1. CaSc2S4 in Pnma, Zr on Sc's site, site 4c at 0.09 0.25 0.9: r²SCAN with HSE06 band edges zero-phonon line for hole capture in charge state 0 1.99 eV, lattice relaxation energy for hole capture by the 0 charge state 0.17 eV, E_em (radiative h⁺ capture, initial charge 0) 1.82 eV, FWHM at 300 K of the luminescence from hole capture by a centre of charge 0 0.22 eV